formula & space group & case & expt. & functional & remark & result \\
\hline
vacancy-ordered double perovskite Cs2PtCl6 & - & - & - & r2SCAN meta-GGA & - & hole effective mass (harmonic mean over directions) 3.629 mₑ; highest phonon frequency at q = 0 for the cell used in the calculation 330.6 cm^-1 \\
K2TlBi3S6 & C2/m & - & - & DFT (PBEsol) & doubtful: it relaxed to a cell whose proportions differ from the given one's by over 8% & ⟨ε∞⟩ 10.05; direction-averaged n(0) 3.170 \\
Ag3Sn & Pmmn & - & a = 2.99, c = 4.81 Å (on the paper's own axes), density 9.93 g/cm³ (Cu3Ti type (oP8)) & DFT-LDA & - & lattice constant a 4.717 Å; b-axis length 5.871 Å; unit cell dimension c 5.072 Å; ρ_calc 10.46 g cm⁻³; mean NN distance 2.886 Å; shortest interatomic contact 2.881 Å \\
MgCoGeO4 & Imma & Sn_{Ge} defect, substitution level 1/4 & - & PBEsol+U & doubtful & computed largest energy gap near the Fermi level 1.271 eV \\
La4CuPtO8 & Cmmm & - & - & DFT (PBEsol) & - & ρ_calc 7.799 g cm⁻³; mean NN distance 2.197 Å; lattice constant a 5.654 Å; b-axis length 12.55 Å; unit cell dimension c 5.655 Å; mean nearest-neighbour (NN) distance of copper for a coordination number of 4 1.974 Å \\
(010) Ga3As2Sb surface & Imm2 & 12.3 Å thick & - & BLYP+D3(BJ) & doubtful: it includes the strain energy of another functional's geometry & surface energy γ 0.98 J/m2 \\
(11-20) CdZnSSe surface & P3m1 & 8.2 Å thick & - & DFT (PBEsol) & doubtful: it includes the strain energy of another functional's geometry & surface energy γ 0.25 J/m2 \\
(100) orthorhombic LiGaS2 surface & - & 6.5 Å thick & - & PBE+D3(BJ) & - & electron affinity (EA) 3.56 eV \\
Hf2ZrS4Se2 & C2/m & sheet, 1 layer & - & rev-vdW-DF2 & - & valence band maximum below the vacuum level 6.12 eV \\
(010) Na3Ag2F5 surface & Immm & 4.9 Å thick & - & SevenNet-0 (machine-learned potential) & - & surface energy γ 0.25 J/m2 \\
KH & Fm-3m & - & - & DFT (PBEsol) & - & longitudinal sound velocity vl (polycrystalline) 4.423 km/s; aggregate shear-wave velocity VS 2.711 km/s; θD from elastic constants 317.9 K \\
Zr3Cu3AuPb2 & P-62m & - & - & SevenNet-l3i5 (machine-learned potential) & - & K0 92 GPa \\